Computed values

Q: What does r2SCAN give for ScCuS2 [P3m1, No. 156]?
A: The lattice constant a is 3.737 Å, the lattice constant c is 6.005 Å, the density is 3.948 g/cm³ and the mean distance to the nearest neighbour is 2.344 Å.
Experiment gives it a = 3.729, c = 6.099 Å (trigonal).